[r2SCAN (Freysoldt)] fourfold vacancy beside Al in HfO2 at Δμ(O) = −2.1 eV: adiabatic detrapping energy of the first captured electron = 1.44 eV, E_relax for the first trapped electron = 1.26 eV, vertical trap depth of the first electron = 2.70 eV